Pb2MgOsO6 (I4/m)
functional: DFT (r2SCAN)
remark: the magnetic order is undecided
total magnetic moment per atom: 0.00 μ_B/atom